Calculated properties

PBEsol run on Ga2 In5 N7 [I-4m2] finished: formation energy = -0.1 eV/atom